PtNi2 intermetallic (space group C2/m), (100)-oriented surface, slab thickness = 3.9 Å / r2SCAN / magnetic moment per atom: 0.88 μB per atom
CaY4Rh5 intermetallic (space group P4/mmm), (110)-oriented surface, slab thickness = 9.6 Å / PET-OMat-S (machine-learned potential) / surface energy per unit area: 1.16 J/m²